Calculated properties

Ir(C<sub>2</sub>H<sub>4</sub>)<sub>2</sub> adsorbed on the Ir (100) facet / rev-vdW-DF2 (remark: a bond is so stretched that an adsorbate may be little more than its pieces) / shortest bond from adsorbate Ir to surface Ir: 2.58 Å / shortest bond from adsorbate C to surface Ir: 2.12 Å / longest Ir-C bond length within the adsorbate: 2.17 Å / longest C-C bond length within the adsorbate: 1.50 Å / Ir-H bond length within the adsorbate: 1.97 Å / C-H bond length within the adsorbate: 1.16 Å